Q: What does PBEsol on HSE06 geometries give for Co_Al in AlN (charge -2, spin 1, about C1 symmetry, nucleus: Al with 4 N at 1.81 to 1.94 Å, 3.01 Å from the atom with the most spin)?
A: The ²⁷Al C_Q is -7.71 MHz and the spin density integrated over the atom's Voronoi cell is -0.004 electrons.

Q: What does PBEsol on HSE06 geometries give for Au_Al in sapphire (Al2O3) (charge 0, spin 1, about C3 symmetry, nucleus: Al with 6 O at 1.86 to 2.00 Å, 2.74 Å from the atom with the most spin)?
A: The ²⁷Al C_Q is 3.48 MHz and the spin density integrated over the atom's Voronoi cell is -0.003 electrons.